Computed values

We ran r²SCAN on a zinc dopant on an aluminum site (site 7 of 7) in Ti5Al11 in P4mm, No. 99 (1-in-22 replacement) and found that its a-axis length is 3.908 Å, its length of lattice vector c is 16.37 Å, its average bond length at the dopant site (12 nearest neighbors) is 2.827 Å and its change in average atomic volume is -0.243 %.
When a zinc dopant on a zirconium site in Zr2Si in I4/mcm, No. 140 (1-in-16 replacement) is calculated with r²SCAN, the a-axis length is 6.610 Å, the length of lattice vector c is 5.273 Å, the average bond length at the dopant site (15 nearest neighbors) is 3.212 Å and the change in average atomic volume is -0.987 %.